First-principles data

[DFT (PBEsol)] monoclinic TaNb₅As₃P₃ [Cm], +1.2% shear deformation between [010] and [001]: DOS near EF (about ±0.4 eV) = 0.266 states/eV per atom, E_strained − E_unstrained = 1.411 meV per atom, shearing stress = 2.313 GPa
[r2SCAN meta-GGA] monoclinic ordered WSe₀.₇₅Te₁.₂₅ [Pm]: DOS near EF (about ±0.4 eV) = 0.216 states/eV per atom
[DFT (PBEsol)] trigonal Hf₄VTa₅Si₆ [P3]: DOS near EF (about ±0.4 eV) = 0.683 states/eV per atom
[DFT (PBE)] orthorhombic HfNbSi [Pnma]: DOS near EF (about ±0.4 eV) = 0.518 states/eV per atom
[rVV10] tetragonal Ni₃AgN [P4/mmm], at the lattice parameters of Mn₃AgN: DOS near EF (about ±0.4 eV) = 1.000 states/eV per atom
[r2SCAN+rVV10] orthorhombic Ru₃RhCo₂Al₆ [Cmmm], +1.6% biaxial strain parallel to (001), zero out-of-plane strain: DOS near EF (about ±0.4 eV) = 0.545 states/eV per atom
[r2SCAN+rVV10] trigonal Pt₃Ni₄Ge₃Si [P3m1], -0.8% biaxial strain parallel to (0001): DOS near EF (about ±0.4 eV) = 0.410 states/eV per atom
[PBEsol+SOC] monoclinic Te [C2/m], at 0.5 gigapascals (remark: doubtful: the k-mesh, or the interpolation on it, may be too coarse): DOS near EF (about ±0.4 eV) = 0.483 states/eV per atom
[r2SCAN meta-GGA] Hf5ZrN6 [P-6m2], at 4 GPa: DOS near EF (about ±0.4 eV) = 0.230 states/eV per atom
[DFT (PBE)] tetragonal RbAgCuBr₄ [I4̄m2]: DOS near EF (about ±0.4 eV) = 0.218 states/eV per atom
[DFT (PBEsol)] Li2AgF6 [P42/mnm] (remark: doubtful): DOS near EF (about ±0.4 eV) = 0.356 states/eV per atom
[DFT-LDA] trigonal Cr₅NiTe₆ [P3̄m1]: DOS near EF (about ±0.4 eV) = 0.797 states/eV per atom, DOS spin polarization near EF = 4.70 %, largest atomic spin magnetic moment = 2.734 μ_B
[GFN1-xTB (tight binding)] monoclinic WTi₂SnS₈ [C2/m], -2% [001] uniaxial strain: DOS near EF (about ±0.4 eV) = 0.601 states/eV per atom, E_strained − E_unstrained = 1.988 meV per atom, uniaxial tensile stress (negative in compression) = -1.448 GPa
[rev-vdW-DF2] hexagonal ScBN₂ [P6̄2m]: DOS near EF (about ±0.4 eV) = 0.236 states/eV per atom
[r2SCAN+SOC] orthorhombic ZrTaSi₂ [Pmm2], at 2.5 gigapascals: DOS near EF (about ±0.4 eV) = 0.430 states/eV per atom
[DFT (PBE)] monoclinic PtCrO₂ [C2/m], +3% [001] uniaxial strain: DOS near EF (about ±0.4 eV) = 0.222 states/eV per atom, largest atomic spin magnetic moment = 2.652 μ_B, E_strained − E_unstrained = 11.03 meV per atom, uniaxial tensile stress (negative in compression) = 10.92 GPa